Calculated properties

Task: estimate the DD-RSH-CAM result for S on F's site in alpha-AlF3 (space group R-3c) (remark: this charge state isn't settled).
Answer: d_min(S–F), q = +5 1.46 Å, sulfur displacement from the lattice site in the +5 charge state 0.86 Å, d_min(S–F), q = +4 1.48 Å, sulfur displacement from the lattice site in the +4 charge state 1.40 Å, d_min(S–F), q = +2 1.64 Å and sulfur displacement from the lattice site in the +2 charge state 1.44 Å